DFT results

Compound & Symmetry & Case & Functional & Remark & Quadrupole coupling eQVzz/h of ¹⁷O [MHz] & Net spin on the atom (in its Voronoi cell) [electrons] \\
\hline
alpha-Al2O3 & R-3c & interstitial Ta, charge -1, spin 1, about C1 symmetry, nucleus: O with 3 Al at 1.86 to 1.94 Å and 1 Ta at 2.14 Å, 2.14 Å from the atom with the most spin & r2SCAN on HSE06 geometries & this charge is never the stable one; the ground state is unsure & -1.28 & 0.095 \\